r2SCAN+rVV10 gives one N2 molecule in GeSe with an amorphous structure (at one cell's bottleneck, in a ring of 10 Ge and 6 Se atoms, centred 2.32 Å from the nearest atom of the undisturbed glass, closest contact N to Se 2.79 Å, at the transition state) (remark: a learned potential made the glass) a Bader charge of the molecule of -0.17 e, a bond length in the molecule of 1.121 Å, a largest displacement of an atom of the glass of 0.64 Å and a strain energy of the glass of 0.41 eV.